DFT (r2SCAN) run on BiHf4AsP2(11-20) slab (space group P-6m2, #187), 9.3 Å film finished: vacuum work function = 4.02 eV
DFT (LDA) run on AlZnTi2(110) slab (space group P4/mmm, #123), 3.9 Å film finished: vacuum work function = 3.48 eV
SOGGA run on Al3Rh2Ti(110) slab (space group P4/mmm, #123), 8.3 Å film finished: vacuum work function = 4.52 eV
DFT (r2SCAN) run on Zr8Si (space group I4/mmm), (001) surface, 4.2 Å film finished: vacuum work function = 3.75 eV
BEEF-vdW run on AgIr2Mg3, film, in (110) orientation,, about 11 Å thick (on the ordered crystal's own axes), with Cu for the outermost Ag finished: vacuum work function = 4.47 eV
TM run on InPdTi, film, in (10-10) orientation,, about 8 Å thick, with Mg for the outermost In finished: vacuum work function = 3.95 eV
HSE03 run on Ru3Ir2NiAl2, (110) film, about 8 Å thick (on the ordered crystal's own axes), with Ga for the outermost Al finished: vacuum work function = 5.07 eV
DFT (r2SCAN) run on Mn3Ge2(10-11) slab (space group R-3m, #166), 8.4 Å film (remark: doubtful) finished: vacuum work function = 4.40 eV
r2SCAN+SOC run on CuPd2Mg(110) slab (space group Fm-3m, #225), 6.4 Å film finished: vacuum work function = 4.40 eV
DFT (PBEsol) run on Ni2MoTi3(110) slab (space group P4/mmm, #123), 4.4 Å film finished: vacuum work function = 4.26 eV
TM run on Au2Pt7(0001) slab (space group P-31m, #162), 13.7 Å film finished: vacuum work function = 5.77 eV
hybrid DFT (HSE06) run on monoclinic V6C5 (space group C2/m), (110) surface, 8.4 Å film finished: vacuum work function = 3.35 eV
hybrid DFT (HSE06) run on Ni3Sn-type InTi3(10-10) slab, 15.2 Å film finished: vacuum work function = 4.24 eV
HISS run on ScLa2, film, in (110) orientation,, about 10 Å thick, with Ag for the outermost La finished: vacuum work function = 3.42 eV
DFT (r2SCAN) run on Sn6AsTe3S2(010) slab (space group C2/m, #12), 6.4 Å film finished: vacuum work function = 4.45 eV
hybrid DFT (HSE06) run on AuSb(001) slab (space group Pnma, #62), 11.2 Å film finished: vacuum work function = 4.83 eV
r2SCAN+SOC run on RuPtP (space group F-43m), (110) surface, 11.8 Å film finished: vacuum work function = 4.88 eV
HSE12 run on GaZn2Au(110) slab (space group P4/mmm, #123), 4.9 Å film (remark: doubtful) finished: vacuum work function = 4.39 eV
hybrid DFT (HSE06) run on Ta3HfC2As2(11-20) slab (space group P3m1, #156), 8.3 Å film finished: vacuum work function = 4.13 eV
hybrid DFT (HSE06) run on PtNi2Cu3 (space group P3m1), (11-20) surface, 5.2 Å film (remark: doubtful) finished: vacuum work function = 4.33 eV
DFT (r2SCAN) run on SnZr2(11-20) slab (space group P63/mmc, #194), 10.0 Å film finished: vacuum work function = 4.08 eV
DFT (LDA) run on Ag2Zr(100) slab (space group I4/mmm, #139), 5.3 Å film finished: vacuum work function = 3.98 eV
WC run on ordered MgZr0.5Ti0.5(110) slab (space group P4mm, #99), 6.3 Å film finished: vacuum work function = 3.49 eV
DFT (r2SCAN) run on Rh2O3 (space group Pbcn), (010) surface, 5.2 Å film finished: vacuum work function = 5.50 eV